First-principles data

## ordered ZnSe$_{0.25}$S$_{0.75}$ [#215], Mo replacing Zn, atomically ordered alloy
r2SCAN results
distance from the Mo atom to its nearest neighbour, S (charge +2): 2.34 Å
displacement of the Mo atom from the lattice site (charge +2): 0.03 Å
distance from the Mo atom to its nearest neighbour, S (charge +1): 2.39 Å
displacement of the Mo atom from the lattice site (charge +1): 0.19 Å
distance from the Mo atom to its nearest neighbour, S (charge 0): 2.43 Å
displacement of the Mo atom from the lattice site (charge 0): 0.28 Å